Simulation summary

At the HSE06 level, F replacing Se in MgHgSe₂ (P3m1) (1b position, fractional coordinates 1/3, 2/3, 0.11) shows a transition level above valence band (+1/0) of 1.15 eV and a transition level below conduction band (+1/0) of 0.00 eV.
At the r2SCAN+rVV10 level, the (010) face of GaAlSe₃ (Cc) (outermost layer AlSe₂, subsurface Ga₂Se₂) shows an empty surface states below conduction bottom of 0.13 eV and a tensile surface stress averaged over directions of -0.1 N/m.
At the PBE0 level, N on O's site next to interstitial F in monoclinic HfO2 (P21/c) (remark: N_O–F_i(+2) can rearrange into a lower defect; the host may rearrange around N_O–F_i(+2); N_O–F_i can rearrange into a lower defect; the host may rearrange around F_i(0); F_i can rearrange into a lower defect) shows a binding energy (positive if they attract) (N_O(+2) + F_i(0) → N_O–F_i(+2)) of 2.08 eV.
According to HSE06, the (101̄1) face of SrZnNiF₆ (P3̄1c) (outermost layer F, subsurface SrF (out of SrF₂) and Zn, from the bulk band edges) has an ionization potential of 7.89 eV.
At the r2SCAN+rVV10 level, platinum(IV) oxide (Cmce) shows a nearest neighbours (Pt–O) of 2.03 Å.
At the r2SCAN with HSE06 band edges level, Zr on La's site in fergusonite LaNbO4 (C2/c) (remark: further charges may be stable) shows a transition level above valence band (+1/0) of 4.31 eV and a transition level below conduction band (+1/0) of 1.05 eV.
According to HSE06, a random substitutional alloy of Al₂.₅B₁.₅C₃ (R3̄m) (remark: The cell didn't keep the structure that is given, since its atoms moved up to 1.0 Å from their sites, so its values are those of a distorted form) has a calculated band gap with spin-orbit coupling of 1.97 eV.
According to HSE06, a random substitutional alloy of SnSe₁.₇₄₁Te₀.₂₅₉ (P3̄m1) has a calculated band gap of 0.94 eV.
At the r2SCAN level, the (010) face of praseodymium metaborate (C2/c) (outermost layer 2 B, subsurface 2 O, from the bulk band edges) (remark: 4f levels left out) shows an electron affinity of 1.30 eV.
According to r2SCAN, the (001) surface of BaB4O7 (Pnma) (ending in BaB2O3 (out of BaB4O3) over 2 B (out of BaB4O3), 4 O, 4 O, BaB4O3 and BaB4O3) has an outer atoms move out from slab middle (Ba) of -0.23 Å and an outer atoms move out from slab middle (B) of -0.36 Å.
At the r2SCAN+rVV10 level, DyPSe₃S (P1̄) shows a formation energy of -1.04 eV per atom.
According to HSE06, an Ag-on-Sc antisite in 3R-AgScO₂ has a transition level above valence band (+1/0) of 0.18 eV, a transition level below conduction band (+1/0) of 3.34 eV, a transition level above valence band (0/-1) of 1.05 eV, a transition level below conduction band (0/-1) of 2.46 eV, a transition level above valence band (-1/-2) of 1.85 eV and a transition level below conduction band (-1/-2) of 1.67 eV.
At the r2SCAN with HSE06 band edges level, N replacing O in wolframite-type scandium tantalate (at (x, y, z) = (0.28, 0.39, 0.06), Wyckoff 4g) shows a transition level above valence band (0/-1) of 2.15 eV and a transition level below conduction band (0/-1) of 3.65 eV.
At the r2SCAN+rVV10 level, the (001) face of BiScSe₃ (P2₁/m) (outermost layer Se, subsurface Bi, from the bulk band edges) shows an electron affinity of 4.49 eV.
At the r2SCAN level, a neutral Al monovacancy in Hf₄Al₃ (P6/mmm) (Al-rich chemical potentials) shows a unrelaxed formation energy of 3.30 eV.
At the r2SCAN+rVV10 with HSE06 band edges level, S on Te's site in Sn2TeS3 (C2/m) (in the growth that favours it most) (remark: Its formation energy is below zero at every Fermi level, so either the crystal takes up this defect in bulk, or a competing phase that would limit it isn't listed) shows a formation energy with Fermi level at valence band top (charge +2) of -0.13 eV and a formation energy with Fermi level at valence band top (charge 0) of -0.21 eV.
At the r2SCAN with HSE06 band edges level, a native S interstitial in Zn₅SeS₄ (I4̄m2) (at the chemical potential limit most favorable to the defect) shows a formation energy with Fermi level in mid gap of 2.49 eV.
At the r2SCAN+rVV10 with HSE06 band edges level, a Se monovacancy in olivine-type Ca₂SiSe₄ (on the 8d position, fractional coordinates 0.17, 0.54, 0.26) (remark: further charges may be stable) shows an emission width at 300 K (electron capture at charge +1) of 0.55 eV.
According to r2SCAN with HSE06 band edges, a Hg monovacancy in Mg₃HgS₄ (P4̄3m) (at the chemical potential limit most favorable to the defect) (remark: further charges may be stable) has a formation energy with Fermi level in mid gap of 2.39 eV.
According to HSE06, the (101̄0) face of silver dicyanamide (P3₁21) (outermost layer N, subsurface C, half a layer of C₂N₂, N, Ag and N, from the bulk band edges) has an ionization potential of 7.35 eV.
According to HSE06, the (11-22) surface of HoHSe (P-6m2) (ending in half a plane of HoHSe over HoHSe, from the bulk band edges) (remark: 4f levels left out) has an electron affinity of 2.48 eV.
According to HSE06, W on Sb's site in BiSb3O9 (P21/m) (site 2a at 0 0 0) has a transition level above valence band (+1/0) of 3.26 eV, a transition level below conduction band (+1/0) of 0.43 eV, a transition level above valence band (0/-1) of 3.49 eV and a transition level below conduction band (0/-1) of 0.19 eV.
At the r2SCAN+rVV10 with HSE06 band edges level, Sb vacancy in tetradymite-type Sb2Te2Se (R-3m) (in the growth that favours it most) shows a formation energy with Fermi level at valence band top (charge +1) of 1.14 eV, a formation energy with Fermi level at valence band top (charge 0) of 0.48 eV, a formation energy with Fermi level at valence band top (charge -1) of 0.49 eV, a formation energy with Fermi level at valence band top (charge -2) of 0.49 eV and a formation energy with Fermi level at valence band top (charge -3) of 0.50 eV.
At the HSE06 level, the (100) face of half-Heusler ThNiSn (outermost layer ThSn, subsurface Ni, from the bulk band edges) shows an ionization potential of 4.02 eV.